Within r2SCAN with half a core hole, an O atom (neighbours Zn at 1.98 Å (which has 4 O), Zn at 2.00 Å (4 O), In at 2.14 Å (6 O), Zn at 2.16 Å (4 O)) in amorphous In-Zn mixed oxide with a molar In-to-Zn ratio of 1:1 (defect-free, quenched sample 3, 1 eV broadening, energy scale calibrated to ZnO's measured peak) (remark: such values missed their lab check; a learned potential made the glass) is found to have an onset of the O K-edge absorption (where the cross-section reaches 0.25 Mb) of 531.50 eV, a centroid of the O K-edge absorption (over 528 to 548 eV) of 538.50 eV, a peak energy of the O K-edge absorption (1st of 3 peaks) of 533.7 eV, a peak energy of the O K-edge absorption (2nd of 3 peaks) of 535.4 eV and a peak energy of the O K-edge absorption (3rd of 3 peaks) of 539.2 eV. An O atom (neighbours Zn at 1.87 Å (which has 3 O), Zn at 2.00 Å (5 O), Zn at 2.01 Å (4 O), In at 2.26 Å (6 O); 3.16 Å from the defect) at an O vacancy (charge 0; the missing O was bonded to 1 In and 3 Zn; nearest metals Zn at 1.7 Å, Zn at 1.8 Å, In at 2.0 Å, Zn at 2.4 Å and In at 3.3 Å) in amorphous In-Zn oxide (In:Zn = 1:3) (1 eV broadening, energy scale calibrated to ZnO's measured peak) was studied in LAK with a full core hole on r2SCAN geometries (remark: such values missed their lab check; a learned potential made the glass), where its onset of the O K-edge absorption (where the cross-section reaches 0.25 Mb) equals 531.57 eV, its centroid of the O K-edge absorption (over 528 to 548 eV) equals 538.66 eV, its peak energy of the O K-edge absorption (1st of 3 peaks) equals 533.9 eV, its peak energy of the O K-edge absorption (2nd of 3 peaks) equals 536.6 eV and its peak energy of the O K-edge absorption (3rd of 3 peaks) equals 539.8 eV. Within r2SCAN with half a core hole, an O atom (neighbours Ga at 1.89 Å (which has 5 O), Zn at 2.06 Å (5 O), In at 2.10 Å (6 O), In at 2.12 Å (5 O)) in amorphous multicomponent oxide with In, Ga and Zn cations in a mole ratio of 5:1:3 (defect-free, quenched sample 3, 1 eV broadening, energy scale calibrated to ZnO's measured peak) (remark: such values missed their lab check; a learned potential made the glass) is found to have an onset of the O K-edge absorption (where the cross-section reaches 0.25 Mb) of 532.20 eV, a centroid of the O K-edge absorption (over 528 to 548 eV) of 539.24 eV, a peak energy of the O K-edge absorption (1st of 4 peaks) of 535.1 eV, a peak energy of the O K-edge absorption (2nd of 4 peaks) of 538.5 eV, a peak energy of the O K-edge absorption (3rd of 4 peaks) of 540.7 eV and a peak energy of the O K-edge absorption (4th of 4 peaks) of 543.3 eV. Within r2SCAN with half a core hole, an O atom (neighbours Ga at 1.83 Å (which has 4 O), Zn at 2.02 Å (4 O), In at 2.22 Å (5 O), In at 2.41 Å (6 O); 3.08 Å from the defect) at an O vacancy (charge +2; the missing O was bonded to 2 In, 1 Ga and 1 Zn; nearest metals Zn at 2.1 Å, In at 2.5 Å, In at 2.5 Å, Ga at 2.7 Å and In at 3.5 Å) in amorphous multicomponent oxide with In, Ga and Zn cations in a mole ratio of 3:1:1 (1 eV broadening, energy scale calibrated to ZnO's measured peak) (remark: such values missed their lab check; a learned potential made the glass; includes a lasting rearrangement of the glass) is found to have an onset of the O K-edge absorption (where the cross-section reaches 0.25 Mb) of 532.19 eV, a centroid of the O K-edge absorption (over 528 to 548 eV) of 538.71 eV, a peak energy of the O K-edge absorption (1st of 2 peaks) of 536.6 eV and a peak energy of the O K-edge absorption (2nd of 2 peaks) of 541.5 eV. Within LAK with a full core hole on r2SCAN geometries, an O atom (neighbours Ga at 1.96 Å (which has 5 O), In at 2.07 Å (5 O), In at 2.12 Å (6 O); 3.97 Å from the defect) at an O vacancy (charge 0; the missing O was bonded to 2 Ga and 1 Zn; nearest metals Zn at 1.6 Å, Ga at 1.6 Å, Ga at 1.6 Å, Ga at 3.1 Å and Ga at 3.3 Å) in amorphous multicomponent oxide with In, Ga and Zn cations in a mole ratio of 1:2:1 (1 eV broadening, energy scale calibrated to ZnO's measured peak) (remark: such values missed their lab check; a learned potential made the glass) is found to have an onset of the O K-edge absorption (where the cross-section reaches 0.25 Mb) of 530.45 eV, a centroid of the O K-edge absorption (over 528 to 548 eV) of 538.45 eV, a peak energy of the O K-edge absorption (1st of 4 peaks) of 533.7 eV, a peak energy of the O K-edge absorption (2nd of 4 peaks) of 535.7 eV, a peak energy of the O K-edge absorption (3rd of 4 peaks) of 541.4 eV and a peak energy of the O K-edge absorption (4th of 4 peaks) of 545.6 eV. Within r2SCAN with a full core hole, an O atom (neighbours Ga at 1.85 Å (which has 4 O), In at 2.12 Å (4 O), In at 2.17 Å (6 O)) in amorphous In-Ga mixed oxide with a molar In-to-Ga ratio of 3:1 (defect-free, quenched sample 2, 1 eV broadening, energy scale calibrated to ZnO's measured peak) (remark: such values missed their lab check; a learned potential made the glass) is found to have an onset of the O K-edge absorption (where the cross-section reaches 0.25 Mb) of 531.93 eV, a centroid of the O K-edge absorption (over 528 to 548 eV) of 537.93 eV, a peak energy of the O K-edge absorption (1st of 3 peaks) of 533.5 eV, a peak energy of the O K-edge absorption (2nd of 3 peaks) of 535.8 eV and a peak energy of the O K-edge absorption (3rd of 3 peaks) of 540.2 eV. Within r2SCAN with a full core hole, an O atom (neighbours Zn at 2.00 Å (which has 4 O), Zn at 2.03 Å (4 O), In at 2.08 Å (4 O), In at 2.20 Å (5 O); 2.93 Å from the defect) at an O vacancy (charge 0; the missing O was bonded to 2 In and 2 Zn; nearest metals Zn at 1.8 Å, In at 1.9 Å, Zn at 2.2 Å, In at 2.5 Å and In at 2.9 Å) in amorphous In-Ga-Zn oxide (In:Ga:Zn = 2:1:2) (1 eV broadening, energy scale calibrated to ZnO's measured peak) (remark: such values missed their lab check; a learned potential made the glass; it may ionize in a larger cell) is found to have an onset of the O K-edge absorption (where the cross-section reaches 0.25 Mb) of 531.88 eV, a centroid of the O K-edge absorption (over 528 to 548 eV) of 538.59 eV, a peak energy of the O K-edge absorption (1st of 4 peaks) of 533.3 eV, a peak energy of the O K-edge absorption (2nd of 4 peaks) of 535.9 eV, a peak energy of the O K-edge absorption (3rd of 4 peaks) of 543.1 eV and a peak energy of the O K-edge absorption (4th of 4 peaks) of 547.4 eV. Within LAK with a full core hole on r2SCAN geometries, an O atom (neighbours Zn at 1.94 Å (which has 4 O), Zn at 2.02 Å (4 O), Zn at 2.05 Å (4 O), In at 2.14 Å (6 O)) in amorphous multicomponent oxide with In, Ga and Zn cations in a mole ratio of 1:1:2 (defect-free, quenched sample 4, 1 eV broadening, energy scale calibrated to ZnO's measured peak) (remark: such values missed their lab check; a learned potential made the glass) is found to have an onset of the O K-edge absorption (where the cross-section reaches 0.25 Mb) of 532.21 eV, a centroid of the O K-edge absorption (over 528 to 548 eV) of 538.37 eV, a peak energy of the O K-edge absorption (1st of 3 peaks) of 534.1 eV, a peak energy of the O K-edge absorption (2nd of 3 peaks) of 538.9 eV and a peak energy of the O K-edge absorption (3rd of 3 peaks) of 541.7 eV. Within r2SCAN with a full core hole, an O atom (neighbours Zn at 1.95 Å (which has 4 O), In at 2.11 Å (5 O), In at 2.18 Å (5 O), Zn at 2.21 Å (5 O); 2.82 Å from the defect) at an O vacancy (charge +2; the missing O was bonded to 1 In and 3 Zn; nearest metals Zn at 2.4 Å, Zn at 2.4 Å, Zn at 2.4 Å, In at 2.6 Å and Zn at 3.1 Å) in amorphous multicomponent oxide with In, Ga and Zn cations in a mole ratio of 1:1:4 (1 eV broadening, energy scale calibrated to ZnO's measured peak) (remark: such values missed their lab check; a learned potential made the glass; includes a lasting rearrangement of the glass) is found to have an onset of the O K-edge absorption (where the cross-section reaches 0.25 Mb) of 531.28 eV, a centroid of the O K-edge absorption (over 528 to 548 eV) of 538.30 eV, a peak energy of the O K-edge absorption (1st of 4 peaks) of 532.7 eV, a peak energy of the O K-edge absorption (2nd of 4 peaks) of 537.6 eV, a peak energy of the O K-edge absorption (3rd of 4 peaks) of 540.1 eV and a peak energy of the O K-edge absorption (4th of 4 peaks) of 544.3 eV. Within r2SCAN with half a core hole, an O atom (neighbours Ga at 1.83 Å (which has 4 O), Ga at 1.86 Å (3 O), Zn at 1.97 Å (4 O); 3.02 Å from the defect) at an O vacancy (charge 0; the missing O was bonded to 1 In, 1 Ga and 1 Zn; nearest metals Zn at 1.3 Å, Ga at 2.0 Å, In at 2.4 Å, Ga at 3.2 Å and Ga at 3.5 Å) in InGaZnO4 quenched into the amorphous state at 270 K ps⁻¹ (1 eV broadening, energy scale calibrated to ZnO's measured peak) (remark: such values missed their lab check; a learned potential made the glass) is found to have an onset of the O K-edge absorption (where the cross-section reaches 0.25 Mb) of 531.85 eV, a centroid of the O K-edge absorption (over 528 to 548 eV) of 539.08 eV, a peak energy of the O K-edge absorption (1st of 3 peaks) of 532.6 eV, a peak energy of the O K-edge absorption (2nd of 3 peaks) of 537.1 eV and a peak energy of the O K-edge absorption (3rd of 3 peaks) of 538.8 eV. Within r2SCAN with a full core hole, a random O atom in amorphous In-Ga-Zn oxide (In:Ga:Zn = 5:1:6) (defect-free) (remark: such values missed their lab check; a learned potential made the glass) is found to have an onset of the O K-edge absorption (where the cross-section reaches 0.25 Mb, with 1 eV broadening, calibrated to ZnO's measured peak, mean over 32 sites) of 531.74 eV, an onset of the O K-edge absorption (where the cross-section reaches 0.25 Mb, with 1 eV broadening, calibrated to ZnO's measured peak, lowest of 32 sites) of 531.04 eV, an onset of the O K-edge absorption (where the cross-section reaches 0.25 Mb, with 1 eV broadening, calibrated to ZnO's measured peak, highest of 32 sites) of 532.59 eV, a scatter (1σ) of the onset of the O K-edge absorption (over 32 sites) of 0.38 eV, an onset of the O K-edge absorption (where the cross-section reaches 0.25 Mb, with 1 eV broadening, calibrated to ZnO's measured peak, mean over the 5 sites where it's bonded to 2 In and 2 Zn) of 531.44 eV and an onset of the O K-edge absorption (where the cross-section reaches 0.25 Mb, with 1 eV broadening, calibrated to ZnO's measured peak, mean over the 5 sites where it's bonded to 3 In and 1 Zn) of 531.61 eV. An O atom (neighbours Ga at 1.86 Å (which has 4 O), Ga at 1.86 Å (4 O), Zn at 2.06 Å (4 O); 2.3 Å from the defect) at an O vacancy (charge +2; the missing O was bonded to 1 In, 1 Ga and 1 Zn; nearest metals Ga at 2.3 Å, Zn at 2.4 Å, In at 2.5 Å, Ga at 2.7 Å and Zn at 3.2 Å) in amorphous multicomponent oxide with In, Ga and Zn cations in a mole ratio of 1:3:6 (1 eV broadening, energy scale calibrated to ZnO's measured peak) was studied in LAK with a full core hole on r2SCAN geometries (remark: such values missed their lab check; a learned potential made the glass), where its onset of the O K-edge absorption (where the cross-section reaches 0.25 Mb) equals 531.80 eV, its centroid of the O K-edge absorption (over 528 to 548 eV) equals 538.69 eV, its peak energy of the O K-edge absorption (1st of 2 peaks) equals 534.0 eV and its peak energy of the O K-edge absorption (2nd of 2 peaks) equals 542.0 eV. Within r2SCAN with half a core hole, an O atom (neighbours Ga at 1.90 Å (which has 4 O), Ga at 1.99 Å (4 O), In at 2.19 Å (5 O), In at 2.54 Å (5 O); 2.11 Å from the defect) at an O vacancy (charge +2; the missing O was bonded to 3 In; nearest metals In at 2.3 Å, In at 2.4 Å, In at 2.7 Å, Ga at 3.0 Å and Zn at 3.1 Å) in amorphous multicomponent oxide with In, Ga and Zn cations in a mole ratio of 4:2:3 (1 eV broadening, energy scale calibrated to ZnO's measured peak) (remark: such values missed their lab check; a learned potential made the glass; includes a lasting rearrangement of the glass) is found to have an onset of the O K-edge absorption (where the cross-section reaches 0.25 Mb) of 531.64 eV, a centroid of the O K-edge absorption (over 528 to 548 eV) of 538.86 eV, a peak energy of the O K-edge absorption (1st of 3 peaks) of 533.9 eV, a peak energy of the O K-edge absorption (2nd of 3 peaks) of 538.4 eV and a peak energy of the O K-edge absorption (3rd of 3 peaks) of 546.3 eV. Within r2SCAN with half a core hole, an O atom (neighbours Ga at 1.87 Å (which has 3 O), Ga at 1.87 Å (4 O), Ga at 1.94 Å (5 O); 2.42 Å from the defect) at an O vacancy (charge 0; the missing O was bonded to 3 Ga; nearest metals Ga at 1.3 Å, Ga at 1.7 Å, Ga at 3.0 Å, Ga at 3.2 Å and Ga at 3.3 Å) in amorphous-phase Ga2O3 (1 eV broadening, energy scale calibrated to ZnO's measured peak) (remark: such values missed their lab check; a learned potential made the glass; includes a lasting rearrangement of the glass) is found to have an onset of the O K-edge absorption (where the cross-section reaches 0.25 Mb) of 532.71 eV, a centroid of the O K-edge absorption (over 528 to 548 eV) of 539.24 eV, a peak energy of the O K-edge absorption (1st of 4 peaks) of 535.2 eV, a peak energy of the O K-edge absorption (2nd of 4 peaks) of 536.9 eV, a peak energy of the O K-edge absorption (3rd of 4 peaks) of 539.3 eV and a peak energy of the O K-edge absorption (4th of 4 peaks) of 543.6 eV. An O atom (neighbours In at 2.10 Å (which has 6 O), In at 2.19 Å (6 O), In at 2.19 Å (6 O)) in amorphous-phase In2O3 (defect-free, quenched sample 4, 1 eV broadening, energy scale calibrated to ZnO's measured peak) was studied in r2SCAN with half a core hole (remark: such values missed their lab check; a learned potential made the glass), where its onset of the O K-edge absorption (where the cross-section reaches 0.25 Mb) equals 530.85 eV, its centroid of the O K-edge absorption (over 528 to 548 eV) equals 538.39 eV, its peak energy of the O K-edge absorption (1st of 5 peaks) equals 533.0 eV, its peak energy of the O K-edge absorption (2nd of 5 peaks) equals 535.0 eV, its peak energy of the O K-edge absorption (3rd of 5 peaks) equals 538.9 eV and its peak energy of the O K-edge absorption (4th of 5 peaks) equals 543.6 eV. Within r2SCAN with a full core hole, an O atom (neighbours Ga at 1.85 Å (which has 4 O), Ga at 1.87 Å (4 O), Zn at 2.02 Å (4 O)) in amorphous multicomponent oxide with In, Ga and Zn cations in a mole ratio of 1:3:2 (defect-free, quenched sample 1, rearranged to a lower form, 1 eV broadening, energy scale calibrated to ZnO's measured peak) (remark: such values missed their lab check; a learned potential made the glass) is found to have an onset of the O K-edge absorption (where the cross-section reaches 0.25 Mb) of 532.73 eV, a centroid of the O K-edge absorption (over 528 to 548 eV) of 538.42 eV, a peak energy of the O K-edge absorption (1st of 2 peaks) of 535.3 eV and a peak energy of the O K-edge absorption (2nd of 2 peaks) of 543.9 eV. Within r2SCAN with a full core hole, an O atom (of a hydroxyl; neighbours Ga at 1.94 Å (which has 5 O), In at 2.18 Å (6 O), In at 2.54 Å (6 O); H at 1.022 Å; 1.02 Å from the defect) at interstitial H (charge +1; as a hydroxyl; nearest metals Ga at 2.4 Å, Ga at 2.5 Å, In at 2.5 Å, In at 2.6 Å and Ga at 3.1 Å) in amorphous In-Ga mixed oxide with a molar In-to-Ga ratio of 1:1 (1 eV broadening, energy scale calibrated to ZnO's measured peak) (remark: such values missed their lab check; a learned potential made the glass) is found to have an onset of the O K-edge absorption (where the cross-section reaches 0.25 Mb) of 533.49 eV, a centroid of the O K-edge absorption (over 528 to 548 eV) of 539.76 eV, a peak energy of the O K-edge absorption (1st of 2 peaks) of 535.4 eV and a peak energy of the O K-edge absorption (2nd of 2 peaks) of 540.6 eV. An O atom (neighbours In at 2.03 Å (which has 5 O), In at 2.05 Å (6 O), In at 2.08 Å (6 O)) in amorphous In-Ga-Zn oxide (In:Ga:Zn = 3:1:2) (defect-free, quenched sample 3, 1 eV broadening, energy scale calibrated to ZnO's measured peak) was studied in r2SCAN with half a core hole (remark: such values missed their lab check; a learned potential made the glass), where its onset of the O K-edge absorption (where the cross-section reaches 0.25 Mb) equals 531.69 eV, its centroid of the O K-edge absorption (over 528 to 548 eV) equals 538.63 eV, its peak energy of the O K-edge absorption (1st of 3 peaks) equals 533.8 eV, its peak energy of the O K-edge absorption (2nd of 3 peaks) equals 539.1 eV and its peak energy of the O K-edge absorption (3rd of 3 peaks) equals 544.4 eV. Within r2SCAN with half a core hole, an O atom (neighbours In at 2.15 Å (which has 6 O), In at 2.22 Å (6 O), In at 2.26 Å (6 O), In at 2.34 Å (5 O); 3.87 Å from the defect) at an O vacancy (charge +2; the missing O was bonded to 3 In and 1 Zn; nearest metals In at 2.5 Å, In at 2.5 Å, In at 2.6 Å, Zn at 2.7 Å and In at 3.3 Å) in amorphous multicomponent oxide with In, Ga and Zn cations in a mole ratio of 10:1:1 (1 eV broadening, energy scale calibrated to ZnO's measured peak) (remark: such values missed their lab check; a learned potential made the glass) is found to have an onset of the O K-edge absorption (where the cross-section reaches 0.25 Mb) of 531.41 eV, a centroid of the O K-edge absorption (over 528 to 548 eV) of 537.93 eV, a peak energy of the O K-edge absorption (1st of 3 peaks) of 533.5 eV, a peak energy of the O K-edge absorption (2nd of 3 peaks) of 538.1 eV and a peak energy of the O K-edge absorption (3rd of 3 peaks) of 545.9 eV. An O atom (neighbours In at 2.06 Å (which has 5 O), In at 2.09 Å (5 O), In at 2.11 Å (5 O)) in amorphous multicomponent oxide with In, Ga and Zn cations in a mole ratio of 4:1:1 (defect-free, quenched sample 1, 1 eV broadening, energy scale calibrated to ZnO's measured peak) was studied in LAK with a full core hole on r2SCAN geometries (remark: such values missed their lab check; a learned potential made the glass), where its onset of the O K-edge absorption (where the cross-section reaches 0.25 Mb) equals 531.00 eV, its centroid of the O K-edge absorption (over 528 to 548 eV) equals 538.22 eV, its peak energy of the O K-edge absorption (1st of 2 peaks) equals 532.9 eV and its peak energy of the O K-edge absorption (2nd of 2 peaks) equals 538.1 eV. An O atom (neighbours Zn at 1.88 Å (which has 4 O), Zn at 1.89 Å (4 O), In at 2.09 Å (6 O)) in amorphous multicomponent oxide with In, Ga and Zn cations in a mole ratio of 2:1:1 (defect-free, quenched sample 3, 1 eV broadening, energy scale calibrated to ZnO's measured peak) was studied in LAK with a full core hole on r2SCAN geometries (remark: such values missed their lab check; a learned potential made the glass), where its onset of the O K-edge absorption (where the cross-section reaches 0.25 Mb) equals 531.77 eV, its centroid of the O K-edge absorption (over 528 to 548 eV) equals 538.27 eV, its peak energy of the O K-edge absorption (1st of 2 peaks) equals 534.4 eV and its peak energy of the O K-edge absorption (2nd of 2 peaks) equals 537.5 eV.